Calculated properties

HfPtSe₃Te [P3m1]
functional: r²SCAN+D3(BJ)
a-axis length: 3.800 Å
cell length c: 11.97 Å
D_calc: 8.186 g cm⁻³
mean nearest-neighbour (NN) spacing: 2.628 Å